Calculated properties

GGA-PBEsol run on Co diffusion along the Σ5 twist grain boundary on the (001) plane of fcc Cu (remark: the same calculation in r2SCAN missed its lab check) finished: E_m of the Co–vacancy complex on Cu sites, ∥ [310] = 0.32 eV, E_m of the Co–vacancy complex on Cu sites, ∥ [-130] = 0.32 eV, E_m of the Co interstitial/interstitialcy along [310] = 0.27 eV, E_m of the Co interstitial/interstitialcy along [-130] = 0.27 eV